First-principles data

PET-OMat-S+D3(BJ) (machine-learned potential) predicts that In<sub>2</sub>SSe (space group P3m1) (P3m1 ordering, 33% unlike pairs) has a relative energy vs. the P-6m2 ordering with 33% heteroatomic pairs of 0.372 meV/atom.
MACE-MPA-0 (machine-learned potential) predicts that HgTe<sub>3</sub>Zn<sub>2</sub> (space group P6<sub>3</sub>mc) (remark: without LO-TO splitting) has a highest-frequency Γ mode without LO–TO splitting of 171 1/cm.
GGA-PBE gives yttrium niobate (YNbO<sub>4</sub>) (space group P-4m2) (at 4 gigapascals) (remark: doubtful) an effective mass of electrons of 0.64 mₑ.
GGA-PBE predicts that Li<sub>7</sub>O<sub>6</sub>Ta (space group R3) ((0001) biaxial strain, ε = +0.5%) has a hole eff. mass (directional harmonic avg.) of 1.165 mₑ, a strain energy of 0.256 meV/atom and a direction-averaged in-plane stress σ<sub>ip</sub> (positive for tension) of 0.849 GPa.
PET-OMat-S (machine-learned potential) gives Co<sub>2</sub>NiPtSi<sub>4</sub> (space group Pm) an incompressibility of 179 GPa.
r²SCAN gives Al<sub>3</sub>InO<sub>6</sub> (space group Cm) ((010) biaxial strain, ε = +0.8%) a length of lattice vector a of 12.35 Å, a unit-cell parameter b of 3.025 Å, a unit-cell parameter c of 5.860 Å, a ρ<sub>calc</sub> of 4.541 g/cm^3, a mean nearest-neighbour distance of 1.821 Å and a minimum first-shell coordination distance d<sub>min</sub> of O of 1.746 Å.
r²SCAN+D3(BJ) gives mercuric bromide (HgBr<sub>2</sub>) (space group P4<sub>2</sub>/nmc) ((001) biaxial strain, ε = -3%) a calculated band-gap energy of 1.74 eV. As measured, unstrained HgBr2 (Cmc21) has a band gap of 3.5 eV.
GGA-PBE predicts that HfO<sub>8</sub>Ti<sub>2</sub>Zr (space group P-1) ((001) biaxial strain, ε = -1%) has a calculated band-gap energy of 2.09 eV.
GGA-PBEsol gives w-aluminum nitride a min. optical phonon freq. at Γ (imag. as negative) of 235.5 1/cm.
r²SCAN predicts that MgGeO2 (space group P4mm) (remark: doubtful) has a hole eff. mass (directional harmonic avg.) of 1.460 mₑ.
HSE06@PBE gives a sheet of Bi2Sb4Se6Te3 (+1.2% biaxial strain in its plane) a VBM depth below vacuum of 5.90 eV.
GGA-PBEsol gives Hf<sub>2</sub>O<sub>8</sub>TiZr (space group Pm) ((001) biaxial strain, ε = -0.8%) a volume per atom of 10.9 Å^3/atom.
GGA-PBE gives Al<sub>2</sub>Mg<sub>3</sub>N<sub>4</sub> (space group C2/c) (uniaxial [100] strain of +1.2%) a volume per atom of 11.1 Å^3/atom.
mBJ gives O<sub>6</sub>Pb<sub>2</sub>TaY (space group P4/mmm) (at 12 gigapascals) a calculated lowest direct bandgap of 2.667 eV.
MACE-MPA-0+D3(BJ) (machine-learned potential) predicts that AgCl<sub>2</sub>Cu (space group P3m1) ((0001) biaxial strain, ε = +3.6%) has a volume per atom of 22.7 Å^3/atom.
AM05 gives Au2TiMoO6 (space group P4/mmm) (remark: doubtful) a density of states N(E) averaged over approximately E<sub>F</sub> ± 0.2 eV of 0.225 states/eV per atom.
PET-OMat-S (machine-learned potential) predicts that ScAlAs2 (space group P3m1) has a Voigt–Reuss–Hill shear modulus of 12.86 GPa, a Young's modulus (Voigt–Reuss–Hill average) of 35.89 GPa, a C11 of 79.72 GPa, a C12 of 40.14 GPa, a C13 of 46.29 GPa and a C33 of 96.20 GPa.
GFN1-xTB (tight binding) predicts that B<sub>2</sub>NP (space group Cmm2) (at 2 gigapascals) has a volume per atom of 11.8 Å^3/atom.
GGA-PBE predicts that GaInPSb (space group R3m) (lattice fixed to that of InGaAsSb) (remark: without LO-TO splitting) has a highest-frequency Γ mode without LO–TO splitting of 292 1/cm.
GGA-PBE gives Mn2AlB2 MAB phase (space group Cmmm) (+1.2% uniaxial strain along [100]) a net magnetization of 0.15 μ_B/atom.
MACE-MPA-0+D3(BJ) (machine-learned potential) gives Al<sub>2</sub>GaIn<sub>9</sub>Se<sub>9</sub>Te<sub>3</sub> (space group P31m) ((0001) biaxial strain, ε = +1%) a strain energy of 1.508 meV/atom and a direction-averaged in-plane stress σ<sub>ip</sub> (positive for tension) of 0.779 GPa.
SevenNet-0 (machine-learned potential) predicts that GaO<sub>3</sub>Y (space group I4/mcm) has an E<sub>form</sub> of -2.63 eV atom⁻¹.
RPBE predicts that sodium nickel oxide (NaNiO<sub>2</sub>) (space group P6<sub>3</sub>/mmc) has a calculated band-gap energy of 0.00 eV.
r²SCAN predicts that AuGa<sub>2</sub>Sc (space group Fm-3m) has a volume per atom of 17.4 Å^3/atom.